Calculations on diffusion of the interstitial N along the Σ11 (113)[1-10] symmetric tilt grain boundary in L12 Al3Sc with RPBE (remark: not checked against measurements) yield a point-defect segregation energy from bulk Al$_{3}$Sc (negative if exothermic) of -0.57 eV.